Computed values

* ruthenium (0001) with 100% of its fcc hollows filled by adsorbed H, reaction Hf(NEtMe)4 → Hf(NEtMe)3* + NEtMe* (Hf(NEtMe)4 = tetrakis(ethylmethylamido)hafnium), 1.01 nm² cell: rev-vdW-DF2//r²SCAN+rVV10 (remark: r2SCAN+rVV10 missed its lab check on barriers; a lower path may exist; crowded by its periodic images) activation energy E_a referenced to the adsorbed state 1.30 eV, apparent barrier (transition state vs. separated reactants) 0.24 eV
* clean W(110), reaction C8H17S* → C8H16 + SH* at a full inhibitor layer of 1-octanethiol (bound by OctSH → C8H17S* + ½ H2; 6.1 per nm²), 1.48 nm² cell: r²SCAN+rVV10 (remark: this method missed its lab check on layers' densities and losses; a higher saddle may lie on the way; the saddle may be that of another motion) E_a 2.07 eV
* bare cubic TaN(100), distorted, reaction Mo(C6H6)2 → C12H11Mo* + H* (by C-H scission, on the surface's metal atoms), 1.54 nm² cell: optB88-vdW//r²SCAN+rVV10 (remark: r2SCAN+rVV10 missed its lab check on barriers; a lower, reacted state exists; a structure isn't fully relaxed; its electronic state is in doubt; the ideal slab's distortion is peculiar to this cell; the saddle may be that of another motion) activation energy E_a referenced to the adsorbed state 1.50 eV
* (101) surface of α-cristobalite SiO₂ at a coverage of 4.9 NH₂ nm⁻², reaction N-H* + Hf(MeCp)2Me(OMe) → N-Hf(MeCp)2(OMe)* + CH4 (Hf(MeCp)2Me(OMe) = methoxo(methyl)bis(methylcyclopentadienyl)hafnium), 1.63 nm² cell: ωB97M-V//r²SCAN+rVV10 (remark: r2SCAN+rVV10 missed its lab check on barriers; the slab has a lower form; the surface is metastable, as it has a lower form) activation energy E_a referenced to the adsorbed state 1.50 eV, apparent barrier (transition state vs. separated reactants) 0.45 eV
* bare TiN(100) slab, reaction MoO2Cl2 → MoO2Cl* + Cl* at a full inhibitor layer of butanoic acid (bound by nPrCOOH → C4H7O2* + ½ H2; 5.6 per nm²), 1.78 nm² cell: r²SCAN+rVV10 (remark: not checked against measurements; from a constrained structure, not a true saddle; its electronic state is in doubt; the adsorbed precursor is ionized, so this holds only at about one per cell) activation energy E_a referenced to the adsorbed state 3.15 eV
* clean Mo(110), reaction WCl5 → WCl4* + Cl*, 1.12 nm² cell: RPBE//r²SCAN+rVV10 (remark: r2SCAN+rVV10 missed its lab check on barriers; a lower path may exist; a structure isn't fully relaxed) activation energy E_a referenced to the adsorbed state 0.03 eV, apparent barrier (transition state vs. separated reactants) -3.51 eV
* a-InGaZnO₄ slab with 6.9 surface OH per nm², reaction O-H* + Hf(MeCp)2Me(OMe) → O-Hf(MeCp)2(OMe)* + CH4 (Hf(MeCp)2Me(OMe) = methoxo(methyl)bis(methylcyclopentadienyl)hafnium), 1.16 nm² cell: HSE06-D3(BJ)//r²SCAN+rVV10 (remark: r2SCAN+rVV10 missed its lab check on barriers; one patch of a glass that a learned potential made; the slab has a lower form) activation energy E_a referenced to the adsorbed state 0.70 eV, apparent barrier (transition state vs. separated reactants) -0.95 eV
* a-HfO₂ slab with 6.7 surface OH per nm², reaction C2H5S2* → C2H4S + S* + H* at a full inhibitor layer of 1,2-ethanedithiol (bound by ethanedithiol + OH* → C2H5S2* + H2O; 3.3 per nm²), 1.19 nm² cell: rev-vdW-DF2//r²SCAN+rVV10 (remark: r2SCAN+rVV10 missed its lab check on layers' densities and losses; one patch of a glass that a learned potential made) E_a 2.22 eV, energy change of reaction, with the products still adsorbed 1.04 eV, ΔE_rxn to the separated products 1.75 eV, energy required to desorb the gaseous product 0.72 eV
* H/Si₀.₅Ge₀.₅(100)-(2×1) (two H per dimer, one on each atom), reaction PH2(tBu) → PH2* + tBu* (opening one of the surface's Si-Ge bonds; PH2(tBu) = (tert-butyl)phosphine), 1.22 nm² cell: HSE06-D3(BJ)//r²SCAN+rVV10 (remark: r2SCAN+rVV10 missed its lab check on barriers; a lower path may exist; one random arrangement of the alloy) activation energy E_a referenced to the adsorbed state 2.12 eV, apparent barrier (transition state vs. separated reactants) 1.63 eV
* clean Cu(111), reaction C5H7N2* + H2O → IMe + OH* at a full inhibitor layer of 1,3-dimethylimidazol-2-ylidene (bound by IMe → C5H7N2* + ½ H2; 3.4 per nm²), 1.48 nm² cell: r²SCAN+rVV10 (remark: this method missed its lab check on layers' densities and losses) activation energy E_a referenced to the adsorbed state 0.80 eV, apparent barrier (transition state vs. separated reactants) 0.32 eV, reaction energy to the adsorbed products, relative to the separated reactants -0.56 eV, overall reaction energy, separated reactants to separated products 0.61 eV, energy required to desorb the gaseous product 1.16 eV
* GaN(0001), with OH on three in four of the top Ga atoms and H2O on the rest, reaction O-H* + Hf(NMe2)4 → O-Hf(NMe2)3* + HNMe2 (with further changes of bonds; Hf(NMe2)4 = tetrakis(dimethylamido)hafnium), 1.05 nm² cell: r²SCAN+rVV10 (remark: this method missed its lab check on barriers; a lower path may exist; a lower, reacted state exists; the polar slab has an unscreened field; the slab has a lower form) activation energy E_a referenced to the adsorbed state 0.29 eV
* clean Pt(111), reaction C4H9S* → C4H9* + S* at a full inhibitor layer of butanethiol (bound by BuSH → C4H9S* + ½ H2; 5.4 per nm²), 1.67 nm² cell: r²SCAN+rVV10 (remark: this method missed its lab check on layers' densities and losses; the reference surface relaxed to a lower form) E_a 0.74 eV
* (0001)-oriented β-Si₃N₄ surface functionalized with chlorine at 6.0 atoms/nm² and NH at 6.0 groups/nm², reaction Ru(tmm)(CO)3 → Ru(tmm)(CO)2* + CO (Ru(tmm)(CO)3 = tricarbonyl(trimethylenemethane)ruthenium), 1.50 nm² cell: HSE06-D3(BJ)//r²SCAN+rVV10 (remark: r2SCAN+rVV10 missed its lab check on barriers) activation energy E_a referenced to the adsorbed state 1.83 eV, apparent barrier (transition state vs. separated reactants) 1.40 eV
* a-Al₂O₃ slab with 7.2 surface OH per nm², reaction SiPh(OMe)3 → SiPh(OMe)2* + OMe* (with one of the surface's OH pulled off it and onto the Si, so that the unit has no bond to the surface; SiPh(OMe)3 = trimethoxy(phenyl)silane), 2.22 nm² cell: r²SCAN+rVV10 (remark: this method missed its lab check on barriers; a higher saddle may lie on the way; one patch of a glass that a learned potential made; the slab has a lower form) activation energy E_a referenced to the adsorbed state 1.08 eV, apparent barrier (transition state vs. separated reactants) -0.59 eV
* Si(110) slab with one H adsorbed on each Si atom of the top layer, reaction Si-H* + HfCp(NMe2)3 → Si-Hf(C5H5)(NMe2)2* + HNMe2 (HfCp(NMe2)3 = (cyclopentadienyl)tris(dimethylamido)hafnium), 1.25 nm² cell: ωB97M-V//r²SCAN+rVV10 (remark: r2SCAN+rVV10 missed its lab check on barriers; a higher saddle may lie on the way) activation energy E_a referenced to the adsorbed state 0.88 eV, apparent barrier (transition state vs. separated reactants) 0.13 eV
* amorphous MoO3 with 4.1 OH per nm² (a model of molybdenum's native oxide), reaction Ru(PhEt)(Et-chd) → C16H21Ru* + H* (by C-H scission; Ru(PhEt)(Et-chd) = (1-ethyl-1,4-cyclohexadiene)(ethylbenzene)ruthenium), 1.46 nm² cell: optB88-vdW//r²SCAN+rVV10 (remark: r2SCAN+rVV10 missed its lab check on barriers; a lower path may exist; from a constrained structure, not a true saddle; its electronic state is in doubt; one patch of a glass that a learned potential made) activation energy E_a referenced to the adsorbed state 1.61 eV, apparent barrier (transition state vs. separated reactants) -0.77 eV
* W native oxide, modeled as a-WO₃ with 4.1 OH/nm², reaction O-H* + Si(nPr)(OMe)3 → O-Si(nPr)(OMe)2* + MeOH (Si(nPr)(OMe)3 = trimethoxy(propyl)silane), 1.46 nm² cell: r²SCAN+rVV10 (remark: this method missed its lab check on barriers; a higher saddle may lie on the way; an approximate top, which may be no true saddle; one patch of a glass that a learned potential made) activation energy E_a referenced to the adsorbed state 0.74 eV, apparent barrier (transition state vs. separated reactants) -0.52 eV
* hydroxylated monoclinic ZrO2(-111), with 4.5 bridging OH per nm², carrying the product of O-H* + Mo(NtBu)2(NMe2)2 → O-Mo(NtBu)2(NMe2)* + HNMe2, reaction Mo(NtBu)2(NMe2)* + H2 → MoH(NtBu)2* + HNMe2, 1.33 nm² cell: rev-vdW-DF2//r²SCAN+rVV10 (remark: not checked against measurements) activation energy E_a referenced to the adsorbed state 1.65 eV, apparent barrier (transition state vs. separated reactants) 1.57 eV, reaction energy to the adsorbed products, relative to the separated reactants -0.01 eV, overall reaction energy, separated reactants to separated products 0.77 eV, energy required to desorb the gaseous product 0.78 eV
* bare C54-TiSi2(001), reaction C6H6N* + H2 → aniline + H* at a full inhibitor layer of aniline (bound by aniline → C6H6N* + H*; 4.5 per nm²), 1.57 nm² cell: optB88-vdW//r²SCAN+rVV10 (remark: r2SCAN+rVV10 missed its lab check on layers' densities and losses; the slab has a lower form) activation energy E_a referenced to the adsorbed state 1.05 eV, apparent barrier (transition state vs. separated reactants) 0.91 eV
* wurtzite CoO(0001) with 5.7 bridging OH per nm² (a model of cobalt's native oxide), carrying the product of Ru(EtCp)2 → C14H17Ru* + H* (by C-H scission, and then H2O leaves to the gas, taking the surface's OH with it), reaction Ru(EtCp)(C7H8)* + H2 → RuH(C7H8)* + EtCpH, 1.40 nm² cell: r²SCAN+rVV10 (remark: not checked against measurements; a higher saddle may lie on the way; a lower path may exist; a spin crossing wasn't calculated; the precursor's own reaction is doubtful) activation energy E_a referenced to the adsorbed state 1.62 eV, apparent barrier (transition state vs. separated reactants) 1.52 eV
* clean NiSi(010) (Pnma setting, b the shortest axis), reaction Mo(CO)6 → MoC5O5* + CO*, 1.13 nm² cell: optB88-vdW//r²SCAN+rVV10 (remark: r2SCAN+rVV10 missed its lab check on barriers; the slab has a lower form) activation energy E_a referenced to the adsorbed state 0.82 eV, apparent barrier (transition state vs. separated reactants) -0.21 eV